First-principles data

the (101) FeB-type LaCu surface was studied in RPBE, where its N adsorption energy (RPBE) equals -1.98 eV.
SnS, doped with 10^19.6 cm⁻³ K, grown at 550 °C with anion share 1 was studied in VASP (PBEsol), where its common logarithm of the number of holes per cubic centimeter equals 19.92, its log10 of the compensating charge density in cm⁻³ equals 13.57 and its supersaturation (μ − μ_sat) equals -0.0874 eV.